[vdW-DF-cx] InBiTe2(11-20) (space group R-3m), 4.5 Å thin film (remark: doubtful: it includes the strain energy of another functional's geometry): surface energy = 0.4 J/m²
[GGA-PBEsol] RuPdAs(110) (space group F-43m), 6.1 Å thin film: surface energy = 1.6 J/m²
[HSE06] HfMoGe (space group Pnma), (001) surface, 8.3 Å film (remark: doubtful: it includes the strain energy of another functional's geometry): surface energy = 2.4 J/m²
[r2SCAN+D3(BJ)] Ca4PtAu(101) (space group P4/mmm), 12.1 Å thin film: surface energy = 0.6 J/m²